First-principles data

Task: estimate the HSE06 (partly with r2SCAN force constants) + T-matrix and Boltzmann transport result for a silicon interstitial defect (Si_i) in cubic GaP (charge state +2, free-carrier scattering neglected, defect concentration 1 × 10²⁰ cm⁻³) (remark: the same calculation in r2SCAN missed its lab check on dopants that give free carriers; the defect's scattering is probably a little low; from a small supercell, whose images affect the defect strongly).
Answer: relative lowering of the 300 K lattice thermal conductivity 48 % and thermal resistivity increment ΔW (300 K) 8.2 m K/kW